{"compound": "diamond (C)", "system": "Cl at an interstitial site, in the q = +1 charge state", "method": "HSE06", "remark": "from a small supercell, whose images affect the defect strongly", "smallest eigenvalue of the on-site force-constant matrix of Cl [eV/Å²]": 18.2, "middle eigenvalue of the on-site force-constant matrix of Cl [eV/Å²]": 56.4, "on-site force constant of Cl along the stiffest direction [eV/Å²]": 124}
{"compound": "bixbyite In2O3", "space_group": "Ia-3", "system": "Cl on the O site, in the q = +1 charge state", "method": "PBEsol", "smallest eigenvalue of the on-site force-constant matrix of Cl [eV/Å²]": 5.3, "middle eigenvalue of the on-site force-constant matrix of Cl [eV/Å²]": 6.4, "on-site force constant of Cl along the stiffest direction [eV/Å²]": 16.6}
{"compound": "wurtzite AlN", "space_group": "P63mc", "system": "interstitial Cl, charge +1", "method": "r²SCAN", "smallest eigenvalue of the on-site force-constant matrix of Cl [eV/Å²]": 4.6, "middle eigenvalue of the on-site force-constant matrix of Cl [eV/Å²]": 19.2, "on-site force constant of Cl along the stiffest direction [eV/Å²]": 38.6}
{"compound": "3C-SiC", "system": "Cl at an interstitial site, in the q = +1 charge state", "method": "r²SCAN", "smallest eigenvalue of the on-site force-constant matrix of Cl [eV/Å²]": 6.0, "middle eigenvalue of the on-site force-constant matrix of Cl [eV/Å²]": 21.5, "on-site force constant of Cl along the stiffest direction [eV/Å²]": 56.3}